DFT results

HSE06+D3(BJ) + transition-state theory with a kT/h prefactor run on Hf3≡O• dangling bond near the a-HfO2/1L WS2 interface, 1.8 Å into the amorphous HfO2 from interface 1, total charge 0, reaction: O-H → bare O + H on a nearby anion (remark: one path at one site in one model; not checked against measurements) finished: log₁₀ of the forward reaction rate (s⁻¹) including zero-point energy at 125 °C = 6.1, log₁₀ of the forward reaction rate (s⁻¹) including zero-point energy at 400 °C = 9.1, log10 k_r (s⁻¹, ZPE-corrected, T = 125 °C) = 0.5, log10 k_r (s⁻¹, ZPE-corrected, T = 400 °C) = 5.8
LC-ωPBE-D3(BJ)/SMD//B3LYP-D4 run on the aqueous cleavage of the Si-N bond of Si(OH)3-NH2 (a cluster model of silicon nitride) by HF, 2 further explicit waters, etchant at 1 mol/L, associative path (remark: this method missed its lab check; ωB97M-V's Si-N barriers are far below those from measured etch rates) finished: Δ‡G at 25 °C (greatest increase from the reactants or any preceding local minimum) = 26.7 kJ mol⁻¹, common logarithm of the transition-state theory (TST) rate per bond per second in 1 molar etchant at 25 °C = 8.1
HSE run on Hf0.5Zr0.5O2 (polar orthorhombic Pca2₁) doped with Pr on 6.25% of the cation sublattice and charge-balanced by vacancies on 1.56% of O sites, at zero stress, single quasirandom Hf15Zr15Pr2O63 supercell without domain walls, tensor axes: 1 long axis, 3 along P (P = 0 in fluorite) (remark: not checked against measurements) finished: stiffness matrix element C11 = 333 GPa, stiffness matrix element C22 = 380 GPa, stiffness matrix element C33 = 379 GPa, stiffness matrix element C23 = 124 GPa, stiffness matrix element C13 = 99 GPa, stiffness matrix element C12 = 129 GPa
RPBE//r2SCAN+rVV10 run on amorphous Si3N4 with 4.3 F and 4.3 NH per nm², etch step (*N)2(*NH)SiF + HF(g) + H2O(g) → (*N)2SiF2···*NH2 + H2O(g) (HF adding across the Si-N back bond (to *NH), with H2O as the proton's relay), at the Si that starts bonded to F at 1.59, N at 1.69, N at 1.80 and N at 1.84 Å, 1.16 nm² cell (remark: not checked against measurements; one patch of a glass that a learned potential made; one site of one small amorphous model; the surface is metastable, as it has a lower form) finished: ΔE_ads of the co-adsorbed reactant pair (negative if favorable) = -0.70 eV
r2SCAN on HSE06 geometries run on 4H-silicon carbide, vanadium atom occupying a Si lattice site adjacent to a C vacancy defect, 4H polytype, charge +1, spin 1, on the hexagonal site of C and the hexagonal site of Si, about C3v symmetry, nucleus: Si with 4 C at 1.86 to 1.90 Å, 3.09 Å from the atom with the most spin, mean of 6 alike finished: Voronoi atomic spin population ρ = 0.008 electrons
r2SCAN+rVV10 run on Ir(111), with a quarter layer of O in fcc hollows (2×2), surface Ir atom (bonded to 9 Ir, and to O of the adsorbate; 1.2 Å below the adsorbate-free surface's top heavy atom; one of 3 alike) beside intact adsorbed Ti(OMe)4, coverage 0.98 per nm² (remark: a bond of the surface opens) finished: shortest Ir–Ir bond = 2.68 Å, maximum Ir–Ir bond length = 2.75 Å, surface–adsorbate Ir–O bond length = 2.14 Å
HSE06//r2SCAN+rVV10 run on clean C(100)-(2×1) surface of diamond, with symmetric dimers, after uptake of 2.0 Cl atoms/nm², 1.01 nm² surface cell (remark: r2SCAN+rVV10 missed its lab check on level shifts; r2SCAN+rVV10's magnetism here may be an artefact) finished: ΔE_vac vs. the unmodified surface (referenced to the potential deep in the slab) = 0.09 eV
r2SCAN+rVV10 run on single Cd atom on freestanding 1T-TiS2 monolayer with two S vacancies at nearest sites on opposite faces, transition state for permeation through the layer (remark: the spin state depends on the k-mesh) finished: Hirshfeld spin moment of Cd = 0.01 μ_B, total magnetic moment = 1.96 μ_B